First-principles data

At the r2SCAN + T-matrix and Boltzmann transport level, Si at the Al position (SiAl) in alpha-alumina (charge +1, no free-carrier scattering, averaged over directions) (remark: this method missed its lab check on dopants that give free carriers; the defect's scattering is probably a little low) shows a κ_lat(300 K) at a defect concentration of 1×10¹⁷ cm⁻³ of 39.5 W/(m K), a lattice thermal conductivity at 300 K for a defect concentration of 1 × 10¹⁸ cm⁻³ of 39.5 W/(m K), a kL (300 K, defect conc. 1e19 cm⁻³) of 39.4 W/(m K), a κL at 300 K with 1 × 10²⁰ defects/cm³ of 38.1 W/(m K) and a κph (T = 300 K, n_def = 1 × 10²¹ cm⁻³) of 31.6 W/(m K).